DFT results

1. F6 N1 O2 Pt1 (space group Cmmm, #65), at 4.5 GPa: r2SCAN+D3(BJ) unit-cell edge length b 6.695 Å, lattice parameter c 5.396 Å, density 5.248 g/cm3, mean distance to the closest neighbouring atom 1.654 Å, minimum first-shell distance around F 1.876 Å, largest F–ligand distance in the first coordination shell 1.893 Å
2. As1 F4 K1 (space group C2, #5): r²SCAN unit-cell edge length b 4.542 Å, lattice parameter c 6.099 Å, density 3.089 g/cm3, mean distance to the closest neighbouring atom 1.981 Å, lattice parameter β (conventional cell) 109.7 degrees, largest As–ligand distance in the first coordination shell 1.932 Å
3. ordered GaSe0.5S0.5 (space group Pmn2_1, #31): r²SCAN (remark: doubtful: two programs disagree under PBEsol) unit-cell edge length b 5.692 Å
4. B1 O3 Y1 (space group Pnma, #62): r²SCAN (remark: doubtful: two programs disagree under PBEsol) unit-cell edge length b 8.613 Å